Computed values

1. Hf$_{3}$Ti$_{2}$C$_{2}$N$_{3}$ (010) surface (Imm2), 4.5 Å thick film: PET-OMat-S (machine-learned potential) surface energy 1.37 J/m2
2. Ba$_{3}$Pd$_{2}$Zn$_{4}$ (110) surface (C2/m), 8.3 Å thick film: HSE06 (remark: doubtful: it includes the strain energy of another functional's geometry) surface energy 0.62 J/m2
3. La2Mo2C3 (C2/m), (010) surface, 5.1 Å film: PBEsol surface energy 1.75 J/m2
4. MgY$_{2}$F$_{8}$ (110) surface (C2/m), 11.0 Å thick film: SevenNet-l3i5+D3(BJ) (machine-learned potential) surface energy 1.15 J/m2
5. ordered Mg$_{0.4}$Cd$_{0.6}$S (100) surface (Imm2), 8.1 Å thick film: r²SCAN surface energy 0.54 J/m2
6. CaRhSiN (P4/nmm), (100) surface, 5.8 Å film: MACE-MPA-0 (machine-learned potential) surface energy 1.32 J/m2
7. Pb$_{3}$Sn$_{2}$S$_{5}$ (010) surface (C2/m), 8.2 Å thick film: HSE06 surface energy 0.14 J/m2
8. LuPO4 (I41/a), (001) surface, 5.5 Å film: SevenNet-0+D3(BJ) (machine-learned potential) surface energy 0.98 J/m2